First-principles data

crystal & space group & case & theory & result \\
\hline
MnFe2Pt4Ni5 & Pmmm & +1% uniaxial strain along [100] & DFT-PBEsol & V/N 12.5 Å³ per atom \\
Na2ZnSiO4 & Pc & +1.2% biaxial strain in the (001) plane & DFT-r2SCAN & longest Si bond length in the first coordination shell 1.646 Å; out-of-plane strain normal to (001) -1.440 % \\